Computed values

Calculations on Sc6Rh5 in Immm with r2SCAN yield an ε2^inter(3 eV) of 9.4 and an ε2^inter(5 eV) of 12.
Calculations on URhAl in P-62m with r2SCAN yield an ε2^inter(0.5 eV) of 64, an ε2^inter(0.75 eV) of 56, an ε2^inter(1 eV) of 45, an ε2^inter(1.25 eV) of 35, an ε2^inter(1.5 eV) of 30 and an ε2^inter(2 eV) of 25.
With r2SCAN, we obtain for Ti6MnGe2 in P-62m an ε2^inter(3 eV) of 17 and an ε2^inter(5 eV) of 8.3.
Calculations on Ba5SnCl5 in C2/m with r2SCAN+rVV10 yield an ε2^inter(3 eV) of 2.5 and an ε2^inter(5 eV) of 1.6.